First-principles data

With HSE06 on r²SCAN geometries, we obtain for an O atom (bonded to 2 In, 1 Ga and 1 Zn; to 2 In and 1 Ga without the defect; 4.00 Å from the defect) at interstitial H (charge +1; as a hydroxyl; nearest metals Zn at 2.6 Å, Zn at 2.6 Å, Zn at 2.7 Å, In at 2.9 Å and Ga at 3.1 Å) in amorphous phase of InGaZnO4 (270 K/ps quench) (remark: such values missed their lab check; a learned potential made the glass) a quadrupole coupling C_Q of ¹⁷O of 3.15 MHz.

Calculations on CCH2CHC(a) → CCHCHC(a) + H(a) on the Ir(211) facet with harmonic transition-state theory on rev-vdW-DF2 (remark: this method missed its lab check on barriers) yield a log10 of the forward rate constant in s⁻¹ (200 °C) of 4.3, a log10 of the forward rate constant in s⁻¹ (300 °C) of 5.8, a log10 of the forward rate constant in s⁻¹ (400 °C) of 6.9 and a log10 of the backward rate constant in s⁻¹ (300 °C, per site at unit coverages) of 2.4.

With r²SCAN+rVV10, we obtain for Zr(NMe2)4 adsorbed on α-cristobalite SiO2(101) with 4.9 Si-CH3 per nm² (coverage 0.61 per nm², intact) (remark: not checked against measurements) an adsorption energy (negative if bound) of -0.60 eV.

Calculations on *NH3 → *NH2 + *H on CO*-precovered Mo(110), 7.1 CO* nm⁻² (cell cross-section 1.12 nm^2) with RPBE//rev-vdW-DF2 (remark: the layer rearranges into a higher form than its reference, and a lower one may exist) yield an activation barrier from the adsorbed reactant of 1.25 eV, a reverse activation barrier from the separately adsorbed products of 1.57 eV and an energy of the transition state less that on the clean surface, both relative to the gas of 0.21 eV.

Calculations on an O atom (bonded to 1 In, 1 Ga and 1 Zn; to 1 In, 1 Ga and 2 Zn without the defect; 3.20 Å from the defect) at an O vacancy holding one H (charge -1; as H on metal; the missing O was bonded to 1 In, 1 Ga and 2 Zn; nearest metals Zn at 1.6 Å, In at 2.0 Å, In at 2.2 Å, Zn at 2.3 Å and Ga at 3.0 Å) in amorphous In-Ga-Zn oxide (In:Ga:Zn = 4:2:3) with r²SCAN (remark: not checked against measurements; a learned potential made the glass; it may ionize in a larger cell; metals trap two of the electrons, and in HSE06 such forms are almost never as stable as charge +1; without the cell's charged background, about 0.2 eV higher per unit of positive charge; with the core hole its sign may differ) yield an initial-state O 1s binding-energy shift (relative to its element's mean in the defect-free film) of -0.51 eV and an initial-state O 1s binding-energy shift (relative to the same atom without the defect) of -0.40 eV.

Calculations on an O atom (neighbours Ga at 1.81 Å (which has 4 O), In at 2.12 Å (5 O), In at 2.16 Å (5 O); 3.39 Å from the defect) at an O vacancy (charge 0; the missing O was bonded to 4 In; nearest metals In at 1.9 Å, In at 2.1 Å, In at 2.3 Å, In at 3.0 Å and Ga at 3.2 Å) in amorphous In-Ga oxide (In:Ga = 3:1) (1 eV broadening, energy scale calibrated to ZnO's measured peak) with LAK with a full core hole on r²SCAN geometries (remark: such values missed their lab check; a learned potential made the glass; it may ionize in a larger cell) yield an onset of the O K-edge absorption (where the cross-section reaches 0.25 Mb) of 531.84 eV, a centroid of the O K-edge absorption (over 528 to 548 eV) of 538.52 eV, a peak energy of the O K-edge absorption (1st of 2 peaks) of 534.4 eV and a peak energy of the O K-edge absorption (2nd of 2 peaks) of 536.4 eV.

Calculations on an isolated system of one neutral carbon atom and one neutral magnesium atom (lowest state found, impact parameter b = 0, vs. Ecm) with scalar-relativistic ωB97M-V (remark: not checked against measurements) yield a distance of closest approach (at 1 eV) of 1.582 Å, a distance of closest approach (at 3 eV) of 1.468 Å, a distance of closest approach (at 10 eV) of 1.242 Å, a distance of closest approach (at 30 eV) of 0.933 Å, a distance of closest approach (at 100 eV) of 0.645 Å and a distance of closest approach (at 300 eV) of 0.4487 Å.

With r²SCAN, we obtain for a single Ru impurity atom in fluorosilicate glass (FSG) (SiOF) with 7% F (charge: 0, configurational average over supercells) (remark: the glass is a bond-switching model) a Bader charge of Ru (at the start of migration) of 0.21 e, a net spin moment (at the start of migration) of 2 μB, a distance from Ru to its nearest atom (at the start of migration) of 1.93 Å and a strain energy of the glass (at the start of migration) of 5.91 eV.

Calculations on the aqueous half-reaction [Mn(OH)4(H2O)2]⁻ + H⁺ + e⁻ ⇌ [Mn(OH)3(H2O)]⁻ + 2 H2O with ωB97M-V/C-PCM//B3LYP-D4 with no outer waters (remark: the same calculation in ωB97M-V/SMD missed its lab check; a structure keeps a stray imaginary mode) yield a standard reduction potential vs SHE of 0.48 V.

Calculations on gaseous GeHMe (name: hydrido(methyl)germanium) with ωB97M-V without VV10//ωB97X-D3(BJ) yield a dipole moment of 0.65 D.

Calculations on the reaction CH3N(CH2)CH3* → CH3N(CH)CH3* + H* on Al/Rh-terminated RhAl(110) with RPBE//rev-vdW-DF2 yield an activation barrier from the adsorbed reactant of 0.74 eV.

Calculations on the aqueous HF2⁻ etch step that breaks the Ga-N bond of [Ga(OH)3-NH2]⁻ (model cluster for GaN in caustic solution) (3 additional explicit water molecules, 1 M etchant, pathway in which the metal first binds the incoming group) with ωB97M-V/SMD//B3LYP-D4 (remark: this method missed its lab check; the change with temperature is unreliable; continuum solvation is poor at so high a charge; the metal has fewer neighbors than in many solids, so may react far more easily than its film; the metal may hold too few waters; ωB97M-V's barriers on metals are below measured ones) yield a Gibbs energy barrier at 80 °C (largest rise from the reactants or any minimum reached first) of 15.6 kJ/mol and a log10 of the Eyring rate per bond in s⁻¹ (80 °C, 1 mol/L of etchant) of 10.6.

Calculations on the reaction Co(py)2* + 2 Cl* → Co vacancy + CoCl2(py)2(g) (py = pyridine) at a top Co atom (originally bonded to 5 Cl) on CoCl2 (10-14) (1.49 nm^2 surface supercell) with HSE06-D3(BJ)//r²SCAN+rVV10 (remark: not checked against measurements) yield a desorption energy of the etch product of 2.05 eV.

Calculations on the gas-phase silylation ScBr3 + SiH4 → Sc(SiH3)Br2 + HBr with ωB97X-D3(BJ) yield a Sc-Br distance (reacting bond in the first reactant) of 2.41 Å, a Sc-Br Mayer bond order (reacting bond in the first reactant) of 1.12, a Hirshfeld charge on the Sc in the first reactant of 0.59 e, a H-Si distance (reacting bond in the second reactant) of 1.48 Å and a H-Si Mayer bond order (reacting bond in the second reactant) of 0.96.

With HSE06, we obtain for Zn replacing Mo in 2H-molybdenum(IV) selenide a distance from the Zn atom to its nearest neighbour, Se (charge 0) of 2.57 Å, a displacement of the Zn atom from the lattice site (charge 0) of 0.21 Å, a distance from the Zn atom to its nearest neighbour, Se (charge -1) of 2.56 Å, a displacement of the Zn atom from the lattice site (charge -1) of 0.09 Å, a distance from the Zn atom to its nearest neighbour, Se (charge -2) of 2.56 Å and a displacement of the Zn atom from the lattice site (charge -2) of 0.08 Å.

Calculations on Se replacing O in monoclinic hafnium(IV) oxide (O sublattice position coordinated by 4 Hf atoms, mean separation 2.20 Å, total spin magnetization 0 μB (charge state +4), 1 μB (charge state +3), metastable state of the +3 defect) with HSE06 (remark: it has rearranged away from the named sites; one charge is never the lowest (negative U); such values missed their lab check) yield a relaxation energy (charge +4, from the geometry of charge +3) of 2.15 eV, a Huang Rhys factor (charge +4, from the geometry of charge +3) of 52, an effective phonon energy (charge +4, along the +4/+3 configuration coordinate) of 38 meV, a relaxation energy (charge +3, from the geometry of charge +4) of 1.99 eV, a Huang Rhys factor (charge +3, from the geometry of charge +4) of 68 and an effective phonon energy (charge +3, along the +4/+3 configuration coordinate) of 26 meV.

Calculations on the aqueous conversion of [Sr(SO4)(H2O)7] (dodecahedral, singlet, ligand bound by 1 sulfuryl O) to [Sr(SO4)(H2O)6] (pentagonal bipyramidal, singlet, ligand bound by 1 sulfuryl O) (balanced by liquid water; ligand, in any protonation state: sulfate) with r²SCAN-D4/SMD//B3LYP-D4 with no outer waters (remark: not checked against measurements) yield a standard Gibbs energy change at 25 °C of 1.6 kJ/mol.

Calculations on gaseous Si(OMe)3⁺ (singlet, cation of: trimethoxosilicon) with ωB97X-D3(BJ) yield a Hirshfeld charge on the Si atom of 0.83 e and a Hirshfeld charge on each methoxo ligand of 0.05 e.

With RPBE//rev-vdW-DF2, we obtain for SiCl2F_ads → SiClF_ads + Cl_ads on silicon-terminated Mo3Si(110) an activation barrier from the adsorbed reactant of 0.50 eV.

With r²SCAN, we obtain for an O atom (bonded to 1 In, 1 Ga and 1 Zn; 2.62 Å from the defect) at interstitial H (charge +1; as a hydroxyl; nearest metals In at 2.5 Å, Zn at 2.5 Å, Zn at 2.5 Å, Ga at 2.9 Å and In at 3.2 Å) in amorphous In-Ga-Zn oxide (In:Ga:Zn = 1:1:2) (remark: not checked against measurements; a learned potential made the glass; without the cell's charged background, about 0.2 eV higher per unit of positive charge; with the core hole its sign may differ) an initial-state O 1s binding-energy shift (relative to its element's mean in the defect-free film) of -0.10 eV and an initial-state O 1s binding-energy shift (relative to the same atom without the defect) of -0.03 eV.

With r²SCAN+rVV10//rev-vdW-DF2, we obtain for CH3C(CH)OH adsorbed on Ni/Si-terminated NiSi(111) (remark: the same calculation in rev-vdW-DF2 missed its lab check) a formation energy (against CH4(g), H2O(g) and H2(g)) of 2.33 eV.

With DD-RSH-CAM, we obtain for a substitutional P impurity in trigonal tellurium (remark: this method missed its lab check) a highest stable charge of 0.00 e and a lowest stable charge of -1 e.

With r²SCAN, we obtain for C (carbon) (Fd-3m) (uniaxial tension along [111] superimposed on a constant hydrostatic pressure of 4 GPa, other stress components relaxed, stress and strain relative to the hydrostatic state) a transverse strain (along [1-10], at 1% tensile strain) of 0.0 %, a transverse strain (along [1-10], at 2.5% tensile strain) of -0.1 %, a transverse strain (along [1-10], at 5% tensile strain) of -0.2 %, a transverse strain (along [1-10], at 7.5% tensile strain) of -0.3 %, a transverse strain (along [1-10], at 10% tensile strain) of -0.4 % and a transverse strain (along [1-10], at 12.5% tensile strain) of -0.5 %.

Calculations on one impact of a neutral 25 eV Ar atom on a-Si3N4 with F and NH after structural rearrangement (incident along the normal, aimed at a point 0.1 Å from the middle of the widest gap between the top atoms, on a line that passes 0.24 Å from H 1.7 Å below the top and 0.37 Å from N 2.5 Å below the top, slab at 0 K, at the moment of the greatest force on the projectile) with r²SCAN molecular dynamics (remark: one trajectory, not a mean; a learned potential made the glass) yield a force on the projectile of 19.6 eV/Å, a distance from the projectile to the nearest N atom of 1.80 Å and a depth of the projectile (below the host's highest atom, negative above it) of 1.13 Å.

Calculations on an O atom (neighbours Ga at 1.82 Å (which has 3 O), Ga at 1.84 Å (4 O); 2.78 Å from the defect) at an O vacancy (charge 0; the missing O was bonded to 1 In and 2 Ga; nearest metals Ga at 1.6 Å, Ga at 1.7 Å, In at 2.0 Å, Ga at 3.0 Å and Ga at 3.3 Å) in amorphous mixed oxide of indium, gallium and zinc in the atomic proportions 1:4:1 with r²SCAN (remark: such values missed their lab check; a learned potential made the glass) yield a quadrupole coupling C_Q of ¹⁷O of 5.39 MHz and a field-gradient asymmetry η of 0.23.

With PBE0-D3(BJ)//ωB97X-D3(BJ), we obtain for the gas-phase reaction Hf(CH3O)3Cp + cyclo[OSiH2OSiH2] → Hf(OSiH2OSiH2(cyclo[CHCHCHCHCH]))(CH3O)3 (second reactant: a molecular model of a siloxane ring of two Si; surface modeled: silica) (remark: not checked against measurements) a reaction enthalpy at 298 K of -80.3 kJ/mol.

Calculations on Co migration by the vacancy mechanism in Ti2N (P42/mnm) (on Ti's site, paired with a vacancy of Ti, rich limits set by the pure elements or spontaneous vacancies, ignoring other compounds) with RPBE on r²SCAN geometries (remark: the same calculation in r2SCAN missed its lab check; diffusion in real samples may be far faster) yield an activation energy of diffusion with equilibrium vacancies (Ti-rich) of 5.17 eV and an activation energy of diffusion with equilibrium vacancies (N-rich) of 3.40 eV.

With ωB97X-D3(BJ), we obtain for gaseous PtOCl2⁺ (doublet, cation of: dichlorooxoplatinum) a harmonic wavenumber (mode 1 of 6 in ascending order) of 122 cm-1, a harmonic wavenumber (mode 2 of 6 in ascending order) of 145 cm-1, a harmonic wavenumber (mode 3 of 6 in ascending order) of 194 cm-1, a harmonic wavenumber (mode 4 of 6 in ascending order) of 466 cm-1, a harmonic wavenumber (mode 5 of 6 in ascending order) of 475 cm-1 and a harmonic wavenumber (mode 6 of 6 in ascending order) of 947 cm-1.

Calculations on La-doped tetragonal (P42/nmc) HfO2 with La on 6.25% of cation sites and compensating vacancies on 1.56% of O sites (film constrained in plane to the (111) net of the polar phase, biaxially strained by -1%, own lowest-energy orientation, alloy modeled by one Hf30La2O63 SQS) with r²SCAN+rVV10 (remark: the tetragonal cell is distorted, and is tetragonal only on average) yield a volume per cation site of 33.53 Å³ and a mean in-plane stress (positive if tensile) of -1.9 GPa.

With DD-RSH-CAM, we obtain for interstitial Fe in GeAsSe (Pnna) (remark: the guest may have taken a host atom's site; this charge state isn't settled) a distance from the Fe atom to its nearest neighbour, Ge (charge -2) of 2.52 Å.

With a collision-limit estimate on r²SCAN-D4//PBE0-D3(BJ), we obtain for the gas-phase reaction GaCl2(NHEt) → GaCl2 + NHEt (remark: not checked against measurements) a log10 of an upper bound on the high-pressure rate constant in s⁻¹ (200 °C) of -15.1, a log10 of an upper bound on the high-pressure rate constant in s⁻¹ (300 °C) of -9.1 and a log10 of an upper bound on the high-pressure rate constant in s⁻¹ (400 °C) of -4.9.

Calculations on interstitial C in monoclinic gallium sesquioxide (spin-polarized, total moment 1 μB at charge state -1 and 0 μB at charge state -2) with r²SCAN (remark: such energies were too low in their lab check) yield a vertical photoionization energy (electron release from charge -2) of 1.14 eV.